orthorhombic ZnCuMg2 (space group #63) was studied in r2SCAN, where its imaginary part of the interband dielectric function at 3 eV equals 7.0 and its imaginary part of the interband dielectric function at 5 eV equals 2.3.